TASK predicts that interstitial H near the interface of orthorhombic HfO2(100) on amorphous SiO2 (6.4 Å into the amorphous SiO2 from interface 1, bonded to 1 O at charge +1, bonded to 1 Si at charge -1) (remark: one site in one model; the H stays a proton, with its electrons on the stack's own atoms; its depth differs with its charge; the same calculation in HSE06 missed its lab check) has an effective Hubbard correlation energy U of the defect at charge 0 of -0.49 eV.

r2SCAN gives a near-interface V_Ga for Si3N4 on polar-face Al0.25Ga0.75N (0.7 Å into the Al0.25Ga0.75N from interface 1, the metal face, (0001), of Al0.25Ga0.75N against Si3N4, site bonded to 4 N) (remark: one site in one model; includes a wider rearrangement of the stack; the same calculation in HSE06 missed its lab check) an effective Hubbard correlation energy U of the defect at charge +1 of 1.65 eV and an effective Hubbard correlation energy U of the defect at charge 0 of -0.43 eV.

HISS predicts that an O vacancy near the interface of m-ZrO2(001) on a-SiO2 (mixed Si/Zr coordination (1 Si, 1 Zr), 0.6 Å inside a-SiO2 from interface 2) (remark: one site in one model; the same calculation in HSE06 missed its lab check) has an effective Hubbard correlation energy U of the defect at charge 0 of 1.78 eV and an effective Hubbard correlation energy U of the defect at charge -1 of 0.69 eV.

HSE06 gives interstitial O near the interface of Al2O3 on Al0.25Ga0.75N(0001) (5.9 Å into the Al0.25Ga0.75N from interface 1, the Ga face, (0001), of Al0.25Ga0.75N against Al2O3, bonded to 1 Al + 3 Ga at charge +2, bonded to 1 Al + 2 Ga at charge -2) (remark: one site in one model; its depth differs with its charge; this method missed its lab check) an effective Hubbard correlation energy U of the defect at charge -1 of -1.06 eV.

HSE06 gives Zn on Si's site near the interface of amorphous SiO2 on amorphous InGaZnO4 (1.0 Å into the amorphous SiO2 from interface 1, at a site bonded to 4 O) (remark: one site in one model; not converged with the cell's size; this method missed its lab check) an effective Hubbard correlation energy U of the defect at charge -1 of 0.57 eV.

HISS gives interstitial H near the interface of Al2O3 on Si(001) (0.8 Å into the amorphous Al2O3 from interface 2, the lower (001) face of Si against Al2O3, bonded to 1 O at charge +1, bonded to 1 Si at charge -1) (remark: one site in one model; the defect moves or rebonds away from this site; its depth differs with its charge; the same calculation in HSE06 missed its lab check) an effective Hubbard correlation energy U of the defect at charge 0 of -2.19 eV.

HSE06+D3(BJ) predicts that Mo_Al near the a-Al2O3/monolayer MoS2 interface (interface 1, depth 2.0 Å into a-Al2O3, 4 oxygen neighbors) (remark: one site in one model; includes a wider rearrangement of the stack; the defect moves or rebonds away from this site; not converged with the cell's size; an unsure charge correction; this method missed its lab check) has an effective Hubbard correlation energy U of the defect at charge +2 of 1.24 eV.

HSE06 predicts that interstitial-type H defect near the boundary of non-crystalline La2O3 on non-crystalline HfO2 (amorphous HfO2 layer, 2.6 Å away from interface 1, bonded to 1 oxygen when the charge is +1, and to 1 hafnium and 2 lanthanum when it is -1) (remark: one site in one model; the H stays a proton, with its electrons on the stack's own atoms; not converged with the cell's size; a charge may be bound only by the small cell; its depth differs with its charge; this method missed its lab check) has an effective Hubbard correlation energy U of the defect at charge 0 of -2.67 eV.

TASK gives interstitial-type O defect near the boundary of non-crystalline HfO2 on non-crystalline InGaZn4O7 (depth 0.1 Å in amorphous InGaZn4O7 measured from interface 2, 2 O bonds in the +2 charge state, 1 Ga + 1 Hf + 1 Zn bonds in the -2 charge state) (remark: one site in one model; not converged with the cell's size; the same calculation in HSE06 missed its lab check) an effective Hubbard correlation energy U of the defect at charge -1 of -0.86 eV.

HSE06 predicts that C on Si's site near the interface of nitrided SiO2 on the polar faces of 4H-SiC (1.1 Å into the 4H-SiC from interface 2, the C face, (000-1), of 4H-SiC against nitrided SiO2, at a site bonded to 2 C + 2 N) (remark: one site in one model; its depth differs with its charge; this method missed its lab check) has an effective Hubbard correlation energy U of the defect at charge -3 of -0.24 eV.

HSE06 predicts that N_O defect near the interface between amorphous Al2O3 and the amorphous In3GaZn2O8 beneath it (interface 1, depth 5.3 Å into a-Al2O3, 4 aluminum neighbors) (remark: one site in one model; this method missed its lab check) has an effective Hubbard correlation energy U of the defect at charge 0 of 0.52 eV.

HISS gives a Si vacancy near the interface of SiO2 on Si(111) (4.9 Å into the Si from interface 1, at a site bonded to 4 Si) (remark: one site in one model; a nearby site is lower; a lower state of another sort isn't counted; the same calculation in HSE06 missed its lab check) an effective Hubbard correlation energy U of the defect at charge +1 of 0.41 eV and an effective Hubbard correlation energy U of the defect at charge 0 of 0.71 eV.